* amorphous In-Ga-O with In:Ga = 1:2, O atom (bonded to 2 In and 1 Ga; 2.68 Å from the defect) at an O vacancy (charge 0; the missing O was bonded to 1 In and 2 Ga; nearest metals Ga at 1.6 Å, Ga at 1.7 Å, In at 2.2 Å, In at 3.3 Å and Ga at 3.5 Å): DFT-r2SCAN (remark: not checked against measurements; a learned potential made the glass; with the core hole its sign may differ) O 1s BE shift (initial state only) vs. mean O BE of the defect-free film -0.69 eV, O 1s BE shift (initial state only, same atom, defective minus pristine) -0.09 eV
* 4H-carborundum, N at an interstitial site, 4H polytype, charge +2, spin 1/2, about Cs symmetry, nucleus: C with 4 Si at 1.84 to 1.90 Å, 3.66 Å from the atom with the most spin, mean of 4 alike: DFT-HSE06 ¹³C isotropic hyperfine parameter a_iso 7.98 MHz, dipolar ¹³C hyperfine coupling constant T (A∥ = a_iso + 2T) 2.76 MHz, Voronoi atomic spin population ρ 0.023 electrons, s-projected spin magnetization within the atom's PAW sphere 0.002 electrons, integrated p spin density inside the atomic PAW sphere 0.013 electrons
* gas-phase EI fragmentation pathway HfF4(NH3) + e⁻ → HfF3(NH3) + F⁺ + 2e⁻: PBE0-D3(BJ)//ωB97X-D3(BJ) (remark: not checked against measurements) minimum energy thermochemically required for the reaction at 0 K 24.29 eV
* bare Cu(111) versus amorphous Al2O3 with 7.2 OH per nm², initial uptake of trimethylaluminium after the inhibitor acetic acid (100 Pa; a full layer wherever it stays), precursor at 10 Pa: transition-state theory on r2SCAN+rVV10 (no better than guessing on published processes) (remark: this method missed its lab check on sticking probabilities; first steps on ideal surfaces, not a film's selectivity; one patch of a glass that a learned potential made; the slab has a lower form; this approach missed its lab check on selectivity; uptake on Al2O3 is rough; uptake on Cu(111) is rough) log10(R_Cu(111)/R_Al2O3) for uptake at 250 °C 2.4, log10(R_Cu(111)/R_Al2O3) for uptake at 350 °C 1.9
* aq. reaction producing SbH2Br + InBr(OH)2(H2O) from Br2 + In(OH)2(SbH2)(H2O), undissociated species, c = 1 mol/L, pure H2O as implicit solvent only: PBE0-D3(BJ)/SMD//B3LYP-D4 (remark: checked against only a few measurements) reaction free energy at 25 °C -229.4 kJ mol⁻¹
* ZnInGaO4 (R3m), Se on O's site, ordered model, (1 Ga + 3 Zn)-coordinated O site, neutral, averaged over directions: HSE06 (partly with r2SCAN force constants) + T-matrix and Boltzmann transport (remark: the same calculation in r2SCAN missed its lab check; the real, disordered material conducts heat much less well) lattice thermal conductivity at room temperature for a defect concentration of 1 × 10¹⁷ cm⁻³ 25.4 W/m·K, lattice thermal conductivity at room temperature for a defect concentration of 1 × 10¹⁸ cm⁻³ 25.2 W/m·K, κph (T = 300 K, n_def = 1 × 10¹⁹ cm⁻³) 24.1 W/m·K, 300 K lattice thermal conductivity at a defect density of 1E20 cm-3 19.5 W/m·K, lattice thermal conductivity (LTC) with 1 × 10^21 defects/cm^3 at room temperature 11.9 W/m·K
* a-In–Ga–Zn–O with cation ratio In:Ga:Zn = 1:1:2, O atom (bonded to 2 In and 1 Ga; 2.68 Å from the defect) at an O vacancy holding one H (charge -1; as H on metal; the missing O was bonded to 1 In, 1 Ga and 2 Zn; nearest metals Zn at 2.1 Å, In at 2.3 Å, Zn at 2.3 Å, Ga at 2.5 Å and Ga at 3.4 Å): LAK on r2SCAN geometries (remark: such values missed their lab check; a learned potential made the glass; metals trap two of the electrons, and in HSE06 such forms are almost never as stable as charge +1; includes a lasting rearrangement of the glass) ¹⁷O quadrupolar coupling constant C_Q -4.88 MHz
* amorphous Al2O3 with 7.2 OH/nm², reaction O-[C4H12NSi]* + MoCl5 → O-MoCl4* + [C4H12NSi]Cl at a full inhibitor layer of bis(dimethylamino)dimethylsilane (bound by SiMe2(NMe2)2 + H* → SiC4H12N* + C2H7N; 1.8 per nm²), A = 1.11 nm² per cell: rev-vdW-DF2//r2SCAN+rVV10 (remark: not checked against measurements; an unconfirmed saddle; one patch of a glass that a learned potential made; other bonds change too; the slab has a lower form) transition-state energy referenced to the reactants at infinite separation 0.49 eV, energy barrier with respect to the adsorbed state 1.11 eV
* the reaction SiOH* → OH* + Si* on Mo(110): RPBE//rev-vdW-DF2 (remark: not checked against measurements) surface reaction energy ΔE, each adsorbate in its own cell 0.06 eV
* amorphous WO3 with 4.1 OH/nm² (model of the native oxide on W), reaction O-H* + Hf(NMe2)4 → O-Hf(NMe2)3* + HNMe2 (Hf(NMe2)4 = tetrakis(dimethylamido)hafnium) at a full inhibitor layer of acetic acid (bound by AcOH + OH* → C2H3O2* + H2O; 3.4 per nm²), surface cell area 1.46 nm², p = 10 Pa: transition-state theory on HSE06-D3(BJ)//r2SCAN+rVV10 (remark: not checked against measurements; from a constrained structure, not a true saddle; its electronic state is in doubt; may be too low, as electrons probably enter the slab's coarsely sampled conduction band; one patch of a glass that a learned potential made; the true top may be higher; with estimated vibrations) log10 of the site-normalised net rate (s⁻¹) at 150 °C, parallel reactions not considered -2.7, log10 of the site-normalised net rate (s⁻¹) at 250 °C, parallel reactions not considered -3.2, log10 of the site-normalised net rate (s⁻¹) at 350 °C, parallel reactions not considered -3.5
* wet-etch step in which HF in water breaks the Ge-O bond of the GeO2 cluster model GeCl(OH)2-OGeH3, 3 additional explicit H₂O, etchant at 1 mol L⁻¹, associative reaction path: ωB97M-V/C-PCM//B3LYP-D4 (remark: this method missed its lab check) Gibbs free energy barrier at 25 °C (largest rise from the reactants or any preceding minimum) 35.0 kJ mol⁻¹, log10 of the Eyring rate constant per bond (s⁻¹) at 25 °C and 1 M etchant 6.7
* sodium–krypton neutral-atom pair in isolation, lowest electronic state identified: scalar-relativistic r2SCAN energy of the next electron configuration found above the lowest at 0.9 Å separation 0.95 eV
* the reaction PH3* → PH2* + H* on Rh(111): r2SCAN+rVV10//rev-vdW-DF2 (remark: not checked against measurements; the slab's lower magnetic state isn't used) surface reaction energy ΔE, each adsorbate in its own cell -0.96 eV
* CuAl2-type AgIn2: RPBE (remark: not checked against measurements) Fermi surface area (both spin channels included) 29.5 Å⁻², mean Fermi velocity vF 11.5 ×10⁵ m/s, DOS at EF 0.429 states/(eV atom)
* Ru3Al2B2 (Cmmm, #65), after r2SCAN structural relaxation, unit cell with c < a < b: r2SCAN + Boltzmann transport with a constant relaxation time (remark: this method missed its lab check on Hall coefficients for a constant mean free path) ordinary Hall coefficient for B ∥ a and ωcτ ≪ 1 at 295 K (RH < 0 for electrons) 1.51 ×10⁻¹⁰ m³/C, ordinary RH at 295 K (H ∥ b, low-field limit, negative if electron-like) 2.09 ×10⁻¹⁰ m³/C, 295 K low-field ordinary Hall coefficient (B along c, electrons negative, holes positive) 3.90 ×10⁻¹⁰ m³/C, ordinary RH at 295 K (low-field limit, directional average, negative if electron-like) 2.50 ×10⁻¹⁰ m³/C
* PtAl (P213), free-standing 0.48 nm diameter [100] nanowire, 6 atoms per repeat, as Al3Pt3, 300 K, current along the wire: RPBE on rescaled r2SCAN geometries (remark: not checked against measurements; partly reconstructed from the ideal cut) ballistic conductance Gb with EF shifted by -0.2 eV 2.90 G₀, ballistic conductance Gb with EF shifted by -0.1 eV 2.99 G₀, ballistic conductance Gb with EF shifted by +0.1 eV 3.05 G₀, ballistic conductance Gb with EF shifted by +0.2 eV 3.74 G₀